Computed values

formula	space group	case	method	remark	result
tetragonal Sc2MoSi2	P4/mbm, No. 127	(100) slab, 10.0 Å thick film	DFT (LDA)	-	work function 3.9 eV
triclinic MgCd5S2Te4	P1, No. 1	neutral V_Te defect (site 2 of 4), pure-element reservoirs, 24-atom supercell	PET-MAD-S 1.6 (machine-learned potential)	-	formation energy 2.3 eV
RuIr2NiAl4	P4mm	(110) surface, 8.4 Å film	DFT (r2SCAN)	-	density of states within about 0.2 eV of the Fermi level 0.435 states/eV per atom
α-GeSe	Pnma	Nb substituting for Ge, 6.25% Nb	r²SCAN+rVV10	-	lattice constant a 10.98 Å; lattice constant b 3.801 Å; lattice constant c 4.464 Å; mean distance from the doped site to its 3 nearest neighbours 2.649 Å; change in volume per atom -1.524 %
tetragonal CuIn5S4Se4	P-42m, No. 111	P_Se defect, substituted fraction x = 1/8	PET-MAD-S 1.6 (machine-learned potential)	-	substitution energy 1.5 eV
YB4	P4/mbm	Cd substituting for Y, 1 in 8	DFT (r2SCAN)	-	lattice constant a 7.108 Å; lattice constant c 4.037 Å; mean distance from the doped site to its 18 nearest neighbours 2.917 Å; change in volume per atom 0.617 %
orthorhombic SrCaMg4Ag2	Pmm2, No. 25	-	MS1	doubtful: it includes the strain energy of another functional's geometry	formation energy -0.2 eV per atom
orthorhombic TaNbSi	Fmmm, No. 69	(110) slab, 6.6 Å thick film	hybrid DFT (HSE06)	-	calculated band gap 0.0 eV
trigonal ZrP2O6F2	P-3m1, No. 164	ultrathin sheet, 1 monolayer	SevenNet-l3i5+D3(BJ) (machine-learned potential)	-	formation energy -2.7 eV per atom
orthorhombic La3Pt3Ni	Imm2, No. 44	(100) slab, 8.1 Å thick film	PET-OMat-S (machine-learned potential)	-	surface energy 0.9 J/m²
L21 VNi2Al	-	Sn_Al defect, substituted fraction x = 1/8	r²SCAN+SOC	-	substitution energy 1.1 eV
tetragonal Al2SiSe	I-42d, No. 122	(110) slab, 10.1 Å thick film	HSE03	-	calculated band gap 1.0 eV
monoclinic Ga3Al4BN8	Cm, No. 8	neutral V_Al defect (site 2 of 3), pure-element reservoirs, 32-atom supercell	DFT (r2SCAN)	doubtful: the run may have ended in a false, metastable or unconverged electronic or spin state	formation energy 9.0 eV
tetragonal LaAlO	P4/nmm, No. 129	-	DFT (r2SCAN)	-	volume 23 Å³ per atom
cubic BaNbO3	-	Mo_Nb defect, substituted fraction x = 1/8	DFT (r2SCAN)	doubtful	spin polarisation near the Fermi level -26.76 %; net spin moment of the cell 0.415 μB
tetragonal Mg3Zn3B2N6	I4mm, No. 107	-	DFT-PBEsol	-	density of states within about 0.4 eV of the Fermi level 0.123 states/eV per atom; energy of mixing from Mg3BN3 and Zn3BN3 in the P4/mmm structure -23.87 meV/atom
triclinic Pb2CdS2Se	P1, No. 1	(010) slab, 4.2 Å thick film	HISS	-	electron affinity 3.2 eV
monoclinic W4Ni3	Cm, No. 8	-	DFT (r2SCAN)	-	formation energy 0.3 eV per atom
orthorhombic Na2AuCoO4	Amm2, No. 38	-	DFT-PBEsol	not the ground state	lowest optical phonon at the zone centre (negative if imaginary) 103.2 cm⁻¹
cubic Cs2NaTlF6	Fm-3m, No. 225	Au_Tl defect, substituted fraction x = 1/4	DFT (LDA)	doubtful: it includes the strain energy of another functional's geometry	substitution energy 3.9 eV
orthorhombic Y5Pd2Ag	Fmmm, No. 69	-	DFT (r2SCAN)	-	density of states within about 0.4 eV of the Fermi level 1.014 states/eV per atom
cubic NbFe4Pd	F-43m, No. 216	neutral V_Fe defect, 24 atoms/cell	r²SCAN+rVV10	-	density of states within about 0.4 eV of the Fermi level 0.731 states/eV per atom; spin polarisation near the Fermi level -45.17 %; net spin moment of the cell 34.12 μB; largest spin moment on one atom 2.770 μB
cubic PbSe2	Pa-3, No. 205	(110) slab, 10.1 Å thick film	HSE12	-	electron affinity 3.1 eV
orthorhombic SiO2	Cmc21, No. 36	F_O defect (site 2 of 5), substituted fraction x = 1/16	hybrid DFT (HSE06)	-	mean distance from the doped site to its 2 nearest neighbours 1.910 Å; change in volume per atom 3.669 %
Li2CoGeS4	Pc	Te substituting for S (site 1 of 4), 1 in 16	r²SCAN+rVV10	doubtful: it includes the strain energy of another functional's geometry	substitution energy 1.4 eV
Ba2Pt3ZnSi4	C222	La substituting for Ba, 1 in 6	DFT (r2SCAN)	-	lattice constant a 6.201 Å; lattice constant b 6.201 Å; lattice constant c 10.14 Å; mean distance from the doped site to its 18 nearest neighbours 3.360 Å; change in volume per atom -1.276 %
tetragonal CoPt6Sn	P4/mmm, No. 123	-	DFT-PBEsol	-	density of states within about 0.4 eV of the Fermi level 1.005 states/eV per atom; largest spin moment on one atom 2.203 μB
TaNb11	-	(001)-oriented film, ~15 Å thick	DFT-PBEsol	-	lattice constant a 4.634 Å; lattice constant b 9.233 Å; mean distance to the nearest neighbour 2.774 Å; height between the outermost atoms 12.82 Å
Sc3Co2Zn	P4/mmm	-	DFT-PBEsol	without LO-TO splitting	highest zone-center phonon 284 cm⁻¹
LaPt2Zn3	P6/mmm	Ni substituting for Zn, 1 in 18	DFT-PBEsol	doubtful	substitution energy 0.3 eV
Mg4Zn4S7Se	P3m1	neutral Zn vacancy (site 3 of 4), 48-atom cell	DFT (r2SCAN)	-	net spin moment of the cell 1.995 μB; largest spin moment on one atom 0.333 μB
monoclinic TiAl2Cl8	C2/c, No. 15	-	optPBE-vdW	-	largest spin moment on one atom 1.595 μB